GaAlN2 [P3m1] (P3m1 order with 12% unlike pairs) was studied in PBE, where its total energy minus that of the P3m1 configuration in which 25% of pairs are unlike equals -0.710 meV atom⁻¹.

Within LDA, Ga4 S1 Se2 Te1 [P3m1] (P3m1 order with 0% unlike pairs) (remark: doubtful: it includes the strain energy of another functional's geometry) is found to have a total energy minus that of the P3m1 configuration in which 25% of pairs are unlike of 0.540 meV atom⁻¹.